Calculated properties

Ir (fcc) sigma-3 (112)[11̄0] symmetric tilt grain boundary containing H, 1 solute atom per 0.72 nm²; GGA-PBEsol (remark: the same calculation in r2SCAN missed its lab check); minimum segregation energy over all sites, relative to an interstitial site in bulk Ir (negative if bound): -0.63 eV